At the DFT-PBE level, Ru2Co2Cu3Al7 (space group P4mm) (at 3 GPa) shows a magnetization M of 0.02 μB per atom.
According to HSE06@PBE, ordered CdS0.5Se0.5 (space group I212121) ((001) plane strained biaxially by +2%, remaining dimensions unchanged) has a computed minimum direct band gap of 1.437 eV.